{"compound": "CuAu-I-type PtMn", "system": "Si on the Pt site (SiPt), 1 in 16", "method": "rVV10", "remark": "doubtful: the run may have ended in a false, metastable or unconverged electronic or spin state", "density of states within about 0.4 eV of the Fermi energy [states/eV per atom]": 0.587, "maximum local spin moment [μB]": 3.316}
{"compound": "MgZrGa6", "space_group": "P4/mmm, tetragonal", "system": "neutral Ga-on-Mg antisite (GaMg), 32-atom cell", "method": "r²SCAN+rVV10", "density of states within about 0.4 eV of the Fermi energy [states/eV per atom]": 0.341}
{"compound": "LaCu2P2(100) slab", "space_group": "I4/mmm, tetragonal", "system": "7.7 Å film", "method": "LDA", "density of states within about 0.2 eV of the Fermi energy [states/eV per atom]": 0.326}
{"compound": "ruthenium diselenide (RuSe2)", "space_group": "C2/m, monoclinic", "system": "atomically thin sheet, 1 layer", "method": "LDA", "conduction band minimum below the vacuum level [eV]": 4.26}
{"compound": "In5GaTeSe5", "space_group": "Cm", "system": "sheet, 1 layer", "method": "HISS", "remark": "doubtful", "ionisation energy [eV]": 6.47}
{"compound": "In8Se", "space_group": "I4/mmm, tetragonal", "method": "PBEsol", "remark": "doubtful: the cell is unstable against strain in DFT", "C11 [GPa]": 29.64, "C12 [GPa]": 42.23, "C13 [GPa]": 49.99, "C33 [GPa]": 29.73, "C44 [GPa]": 7.57}
{"compound": "Mg4PdAg2Sn", "space_group": "R-3m", "system": "neutral Mg vacancy (14-fold site), 32-atom cell, from the pure elements", "method": "PBEsol", "remark": "doubtful: the cell isn't fully relaxed", "defect formation energy [eV]": 1.15}
{"compound": "Ba2RhNi2(11-20) slab", "space_group": "R-3m, rhombohedral", "system": "4.2 Å film", "method": "PBEsol", "density of states within about 0.2 eV of the Fermi energy [states/eV per atom]": 0.946}
{"compound": "HfTaSe2Te2", "space_group": "Cm, monoclinic", "system": "atomically thin sheet, 1 layer", "method": "r²SCAN+D3(BJ)", "remark": "doubtful", "electron work function [eV]": 4.50}
{"compound": "Pb5CdS6", "space_group": "C2/m", "system": "(010) surface, 12.3 Å film", "method": "HISS", "ionisation energy [eV]": 5.21}
{"compound": "RbHgGaF6", "space_group": "P312, trigonal", "system": "neutral native F interstitial (F_i), 27-atom cell", "method": "r2SCAN", "maximum atomic displacement in the host lattice [angstrom]": 0.616}
{"compound": "Ta2NbAsP2", "system": "(010) thin film, about 15 Å thick ({10-10} on the underlying hexagonal axes), with V for the outermost Ta", "method": "HSE06", "net spin moment [μ_B/atom]": 0.23}